Calculated properties

formula; space group; system; theory; remark; result
tetragonal Ga2Al; P4/mmm, #123; neutral gallium-site vacancy, 54-atom supercell; r2SCAN+SOC; -; near-Fermi-level density of states (DOS, window half-width ≈ 0.4 eV) 0.371 states/eV per atom
monoclinic SrScCuTe3; P21/m, #11; (010) surface, film thickness 8.4 Å; HSEsol; doubtful: it includes the strain energy of another functional's geometry; surface energy σ 0.57 J m⁻²
Cd3Zn2S2Te3; R3m; -; Stillinger-Weber (force field); -; V/N 27.5 A^3/atom
Mg2Al2S2Se3; -; 2D form; hybrid DFT (HSE06); -; ionization potential (IP) 5.32 eV
tetragonal Rb2ReFCl5; I4mm, #107; neutral rhenium-site vacancy, 36-atom supercell; DFT (r2SCAN); doubtful: the result may have an error that comes from the set-up or the analysis; average nearest-neighbor outward relaxation at the defect site 0.556 Å
cubic Hf6Zr2N; Fm-3m, #225; (111) surface, film thickness 15.4 Å; r2SCAN+SOC; -; electron work function 4.52 eV
tetragonal Fe3Ni4Ga; I4/mmm, #139; (100) surface, film thickness 3.5 Å; DFT (PBEsol); -; net magnetization 1.34 Bohr magnetons per atom
tetragonal ZrAg2; I4/mmm, #139; -; hybrid DFT (HSE06); -; computed energy band gap 0.00 eV